First-principles data

Within RPBE-D3//r2SCAN+rVV10, Ta(NMe2)5 adsorbed on Si(100)-(2×1), with one F on each dimer atom (coverage 0.85 per nm², reacted: split into TaC8H24N4F (with F from the surface, unbound) and C2H6N (on Si), 1 Ta-N bond opened) (remark: not checked against measurements; other products may be lower) is found to have a reactive adsorption energy from the gas (negative if exothermic) of -1.28 eV.
BCl3 adsorbate on a dried a-SiO2 slab with strained, exposed Si and 1.4 free OH groups/nm² (coverage 0.69 per nm², reacted: split into BCl2 (on O) and Cl (on Si), 1 B-Cl bond opened) was studied in r2SCAN+rVV10 (remark: this method missed its lab check; one small patch, and a learned potential made the glass; the surface is metastable, as it has a lower form; other products may be lower), where its reactive adsorption energy from the gas (negative if exothermic) equals -3.48 eV.
the CF2/monoclinic HfO2(-111) adsorption system, bare surface (coverage 0.76 per nm², reacted: split into CF (on Hf and O) and F (on Hf), 1 C-F bond opened) was studied in HSE06-D3//r2SCAN+rVV10 (remark: not checked against measurements; other products may be lower), where its reactive adsorption energy from the gas (negative if exothermic) equals -3.34 eV.